Calculated properties

With RPBE on rescaled r²SCAN geometries, we obtain for brittle cleavage along a (111) sheet of Al solutes occupying Rh lattice sites in cubic rhodium metal [Fm-3m] (4.0 Al atoms/nm² (1 per 4 primitive surface cells), charge-neutral supercell, cleaved between atomic layers 2.19 Å apart) (remark: the same calculation in r2SCAN missed its lab check) an E_seg per Al atom (bulk → relaxed cleavage surface, negative values weaken cohesion) of -0.02 eV and a relative change in relaxed W_sep vs. the pure crystal of -0.3 %.
With PBEsol on rescaled r²SCAN geometries, we obtain for brittle cleavage along a (111) sheet of Al solutes occupying Si lattice sites in cubic silicon [Fd-3m] (1.95 Al atoms/nm² (1 per 4 primitive surface cells), charge-neutral supercell, cleaved between atomic layers 2.36 Å apart) (remark: not checked against measurements; may be of another magnetic state; may depend on the slab's thickness; less certain, as the guest may lift the face's reconstruction) an E_seg per Al atom (bulk → relaxed cleavage surface, negative values weaken cohesion) of -0.72 eV, a relative change in relaxed W_sep vs. the pure crystal of -8.0 % and a Griffith work of fracture after relaxation (both fracture surfaces together) of 2.61 J/m².